Calculated properties

We ran Boltzmann equation in r2SCAN+rVV10 on Cs4SiTe4 [P-43n] (temperature: 300) and found that its average lattice thermal conductivity at room temperature from the Boltzmann transport equation with r2SCAN is 0.38 W/mK, its smallest eigenvalue of the κ_L tensor at room temperature (r2SCAN-BTE) is 0.38 W/mK, its lattice thermal conductivity anisotropy ratio κ_max/κ_min at room temperature (BTE, r2SCAN) is 1.00 and its average frequency-normalised phonon broadening at room temperature from r2SCAN including dispersion interactions is 4.8 %.
We ran r²SCAN on the (0001) surface of Mg2Au [P6222] and found that its work function is 4.01 eV.
We ran DD-r2SCANH on Mg2BeS3 [Imm2] and found that its E_g^dir − E_g (DD-r2SCANH) is 0.16 eV.
When the (10-14) surface of Sr2CuO2Cl [R-3m] is calculated with r2SCAN+rVV10, the ionisation energy is 3.70 eV.
When NaFePtO4 [P21/c] is calculated with r2SCAN+U, the shear modulus μ is 75 GPa and the Young's modulus is 194 GPa.
We ran r2SCAN+U on α-PtO2 [P-3m1] and found that its density is 10.46 g/cm³. Experiment gives PtO2 (P-3m1) a density of 10.2 g/cm³.
When Sc5Cu12Al12 [I-43m] is calculated with GGA-PBEsol, the density is 5.18 g/cm³, the energy above the lowest-energy combination of other phases is 105 meV atom⁻¹ and the DOS at E_F is 0.38 per eV per atom.
We ran r²SCAN on TlPb2LaSnSe5 [R3m] and found that its volume per atom is 30.6 A^3/atom.
We ran r2SCAN+U on 2H-CuFeO2 [P63/mmc] and found that its calculated E_g (direct) is 1.51 eV.
We ran r²SCAN on Na7LuSeS [R-3m] and found that its bulk modulus B is 13 GPa.
When low-temperature tetragonal La2NiO4 is calculated with r2SCAN+U, the shear modulus μ is 53.9 GPa and the Young's modulus is 143 GPa.
When pyrite-type MgTe2 (temperature: 600, bands: hse06, doping: 21) is calculated with Boltzmann transport at a constant relaxation time (r2SCAN's bands fitted to HSE06's, with spin-orbit coupling), the n-type Seebeck coefficient S (CRTA, n = 10²¹ cm⁻³, T = 600 K) is -114 uV/K, the electron conductivity effective mass at n = 10²¹ cm⁻³ and 600 K is 1.55 m_e, the N_v*K* at 600 K for an electron density of 10²¹ cm⁻³ is 1.6, the n-type PF_max (600 K, τ = 10 fs) is 28.7 μW/(cm K²), the best-axis power factor S²σ at optimal electron doping at 600 K for a relaxation time of 10 fs is 28.7 μW/(cm K²) and the ratio of the maximum n-type power factor along the best axis to the worst-axis power factor at the same carrier concentration and 600 K is 1.0.